Simulation summary

r²SCAN gives the point defect Li_Cd in Ba2CdSb2 (No. 72) (dopant: Li, 25%) a lattice constant a of 7.348 Å, a lattice constant b of 14.49 Å, a lattice constant c of 7.123 Å, a mean distance from the doped site to its 4 nearest neighbours of 2.913 Å and a change in volume per atom of -1.128 %.
r²SCAN gives the point defect Br_Se (next to 2 Cd and 2 Zn) in Cd3Zn5S5Se3 (No. 8) (1 out of 6) a lattice constant a of 27.58 Å, a lattice constant b of 3.980 Å, a lattice constant c of 7.010 Å, a mean distance from the doped site to its 4 nearest neighbours of 2.773 Å and a change in volume per atom of 2.174 %.
r²SCAN predicts that Cu9GaAl2 (P4/mmm) has a lattice constant a of 3.649 Å and a lattice constant c of 10.90 Å.
r²SCAN predicts that LaYGeSe (No. 160) has a lattice constant a of 4.265 Å, a lattice constant c of 21.02 Å, a density of 5.708 g/cm³, a mean distance to the nearest neighbour of 2.968 Å and a shortest distance between two atoms of 2.926 Å.